Calculated properties

Crystal	Symmetry	Case	Theory	Remark	Result
rutile titania	#136	titanium-site manganese ($\mathrm{Mn_{Ti}}$), M$_{tot}$ = 3 μ_B at q = 0, M$_{tot}$ = 4 μ_B at q = -1	r²SCAN	depends on the cell's size; the host also self-traps holes; such barriers missed their lab check, and real ones can be far lower	classical capture barrier from the configuration-coordinate curves (hole capture at charge -1) 0.10 eV; Marcus capture barrier (hole capture at charge -1) 0.13 eV
bixbyite indium sesquioxide	#206	vacancy-gallium pair ($\mathrm{V_{In}}$–$\mathrm{Ga_{In}}$), In sites: CN = 6 to O, d$_{avg}$ = 2.19 Å, and CN = 6 to O, d$_{avg}$ = 2.19 Å, M = 1 μB (q = -2), 0 μB (q = -3), metastable at q = -3	HISS	one charge is never the lowest (negative U); the host also self-traps holes; from an extrapolated curve; such barriers missed their lab check, and real ones can be far lower	classical capture barrier from the configuration-coordinate curves (hole capture at charge -3) 0.32 eV
alpha-aluminium oxide	-	aluminum-site platinum ($\mathrm{Pt_{Al}}$), M$_{tot}$ = 1 μ_B at q = 0, M$_{tot}$ = 2 μ_B at q = -1	r²SCAN	from an extrapolated curve; such barriers missed their lab check, and real ones can be far lower	classical capture barrier from the configuration-coordinate curves (hole capture at charge -1) 1.25 eV
InGaZnO4	P2/m	Ga on Zn's site next to Zn on Ga's site, with its cations ordered, net spin 1 μB at charge +1 and 0 μB at charge 0, in a metastable form at charge 0	HISS	the carrier changes its orbital on the way; from an extrapolated curve; such barriers missed their lab check, and real ones can be far lower	classical capture barrier from the configuration-coordinate curves (hole capture at charge 0) 0.03 eV